N on Si's site in diamond cubic Si in Fd-3m (charge +1, atom: N with 4 Si at 2.02 to 2.03 Å, part of the defect) was studied in HSE06 ΔSCF on r2SCAN geometries (remark: such values missed their lab check; one k-point can split like atoms by about 0.3 eV), where its ΔEB(N 1s) relative to N_Si (q = -1) equals 2.26 eV.
Within r2SCAN with half a core hole, an O atom (neighbours Ga at 1.91 Å (which has 4 O), Ga at 1.96 Å (5 O), Ga at 1.97 Å (3 O), In at 2.47 Å (6 O); 3.25 Å from the defect) at an O vacancy (charge 0; the missing O was bonded to 1 Ga and 3 Zn; nearest metals Ga at 1.5 Å, Zn at 1.5 Å, Zn at 2.6 Å, Zn at 2.7 Å and Ga at 3.6 Å) in non-crystalline InGaZnO4 (remark: such values missed their lab check; a learned potential made the glass) is found to have an O K-edge XAS onset shift vs. the same atom in the defect-free structure of -0.27 eV and a centre-of-gravity shift of the O K-edge absorption spectrum with respect to the same atom in the defect-free cell of -0.14 eV.
The band of the bend of OH bonded to two Hf (the highest in wavenumber of 5 such; one mode per cell) at the reacting site before the step O-H* + O-HfCl3* → (O)2HfCl2* + HCl (earlier: HfCl4 binds at O-H and loses Cl as HCl) on hydroxylated (-111) face of monoclinic-phase HfO2 with singly coordinated OH at 2.3 nm⁻² and bridging OH at 2.3 nm⁻² (1.3 nm² cell) was studied in r2SCAN+rVV10 (remark: such values missed their lab check in r2SCAN+rVV10), where its vibrational frequency in the harmonic approximation equals 1093 1/cm and its harmonic vibrational frequency upon H-to-D isotopic substitution equals 791 1/cm.
Within r2SCAN ΔSCF on r2SCAN+rVV10 geometries, a surface O atom (bonded to H and Si, and to Al of the adsorbate; donating an H bond to O; 0.1 Å above the adsorbate-free surface's top heavy atom) beside intact adsorbed AlEt3 on α-quartz SiO2(0001) with 9.7 geminal silanols per nm² (coverage 0.70 per nm²) (remark: its lab check passed, but had no case like this) is found to have an EB(O 1s) (adsorbate-free surface E_vac = 0, calibrated to one experimental line) of 539.03 eV, an O 1s CLS relative to the substrate component of 1.02 eV, an O 1s BE shift from the substrate line (initial-state part only) of 0.89 eV and a final-state relaxation term in BE(O 1s) − BE(substrate O 1s) of 0.13 eV.
Within r2SCAN+rVV10, a surface Ru atom (bonded to 9 Ru, and to N of the adsorbate; 1.2 Å below the adsorbate-free surface's top heavy atom) beside intact adsorbed 1,2,4-triazole on (2×2)-O_hcp/Ru(0001) at θ_O = 0.25 (coverage 0.99 per nm²) is found to have a shortest Ru–Ru bond of 2.60 Å, a longest Ru–Ru bond length of 2.72 Å and a length of the Ru-N bond to the adsorbed species of 2.14 Å.
Within r2SCAN, an O atom (bonded to 3 Ga at 1.84 to 1.87 Å) in non-crystalline Ga2O3 (defect-free, quenched sample 3) (remark: such values missed their lab check; a learned potential made the glass) is found to have a C_Q (e²qQ/h) of ¹⁷O of 5.80 MHz and a quadrupolar asymmetry parameter ηQ of 0.32.
Within PBE0-D3(BJ)//ωB97X-D3(BJ), the gas-phase dissociative electron attachment e⁻ + Ga(acac)2 → Ga(acac) + acac⁻ (acac: acetylacetonato) (remark: not checked against measurements) is found to have a reaction threshold energy from thermochemistry at 0 K of -0.70 eV.
A Ga atom (bonded to 4 O; 3.11 Å from the defect) at an O vacancy (charge 0; the missing O was bonded to 1 In, 1 Ga and 1 Zn; nearest metals Zn at 1.5 Å, Ga at 1.6 Å, In at 2.5 Å, Ga at 3.1 Å and Ga at 3.1 Å) in amorphous In-Ga-Zn oxide (In:Ga:Zn = 1:3:2) was studied in LAK on r2SCAN geometries (remark: such values missed their lab check; a learned potential made the glass), where its ⁷¹Ga quadrupolar coupling constant C_Q equals 16.6 MHz.
the bond-breaking step that turns adsorbed Al(C2H5)2Cl into adsorbed Al(C2H5)2 plus chlorine adatom on Al/Ir-terminated IrAl(110) was studied in harmonic transition-state theory on rev-vdW-DF2 (remark: this method missed its lab check on barriers), where its log₁₀ of the forward rate constant kf (s⁻¹) at 200 °C equals 10.0, its log₁₀ of the forward rate constant kf (s⁻¹) at 300 °C equals 10.5, its log₁₀ of the forward rate constant kf (s⁻¹) at 400 °C equals 10.8, its 300 °C reverse rate constant per site at unit coverages, log10(k/s⁻¹) equals 11.8 and its log10 of the reaction probability per incident gas molecule at 300 °C equals 0.0.
Within harmonic transition-state theory on r2SCAN+rVV10//rev-vdW-DF2, the bond-breaking step that turns adsorbed AlHI into adsorbed AlH plus iodine adatom on Al/Ni-terminated NiAl(110) (remark: the same calculation in rev-vdW-DF2 missed its lab check on barriers) is found to have a log₁₀ of the forward rate constant kf (s⁻¹) at 200 °C of 9.2, a log₁₀ of the forward rate constant kf (s⁻¹) at 300 °C of 9.8, a log₁₀ of the forward rate constant kf (s⁻¹) at 400 °C of 10.2 and a 300 °C reverse rate constant per site at unit coverages, log10(k/s⁻¹) of 9.7.
Within r2SCAN, wurtzite GaN with Be on 8.33% of the cation sites and Zr on 8.33% of the cation sites (stress-free, one quasi-random Ga40Be4Zr4N48 cell, single domain) (remark: not checked against measurements) is found to have a stress-form piezoelectric constant (e33) of 0.97 C m⁻², a stress-form piezoelectric constant (e31) of -0.41 C m⁻², a stress-form piezoelectric constant (e15) of -0.25 C m⁻² and a clamped-film piezoelectric coefficient e31,f of -0.71 C m⁻².
Within optB88-vdW//r2SCAN+rVV10, the reaction MoO2Cl2 → MoO2Cl* + Cl* at a full inhibitor layer of 1,3-dimethylimidazol-2-ylidene (bound by IMe → C5H7N2* + ½ H2; 2.6 per nm²) on clean Mo(110) (1.54 nm² cell) (remark: not checked against measurements; an unconfirmed saddle; the inhibitors move aside, over an unknown barrier) is found to have an apparent activation energy relative to the separated reactants of -1.36 eV and an activation energy Ea referenced to the adsorbed state of 0.17 eV.